Al2AsSb (space group P-4m2), Te incorporated on the As sublattice (Te_As), 1 of 8 replaced by PBEsol+D3(BJ) (remark: doubtful: it includes the strain energy of another functional's geometry) => energy of substitution 0.88 eV
SnGeSeTe (space group Pmc21), 2D slab, 1 ML by rev-vdW-DF2 (remark: doubtful) => electron affinity χ 3.53 eV
B3N2P (space group P3m1), (11-20) surface plane, 4.1 Å thin film by DFT (r2SCAN) => workfunction 5.26 eV
Cd2SSe (space group Pm), neutral S vacancy (V_S) (site 4 of 4), 32 atoms per supercell by DFT (PBE) => average nearest-neighbor outward relaxation at the defect site -0.217 Å, largest host-atom relaxation distance 0.800 Å
WMo3Te8 (space group Imm2), neutral W-on-Mo antisite (site 2 of 2), 24-atom cell, from the pure elements by rVV10 => defect formation enthalpy ΔHf 0.63 eV
TiTa3Al2C2 (space group P3m1), neutral Ta vacancy (site 2 of 3), 32-atom cell by DFT (LDA) => density of states within about 0.4 eV of the Fermi energy 0.360 states/eV per atom
Ga2CS (space group R3m), neutral Ga vacancy (V_Ga) (3-fold site), 28 atoms per supercell by PBEsol+D3(BJ) (remark: doubtful: the moment doesn't fit the electron count, so bands are partly filled on this k-mesh) => total magnetization of the cell 1.399 μ_B, maximum atom-resolved spin moment 0.206 μ_B
Ta3NbN4 (space group Cmm2), neutral Ta vacancy (site 1 of 2), 32-atom cell by DFT (PBE) => calculated energy gap between occupied and unoccupied states 0.000 eV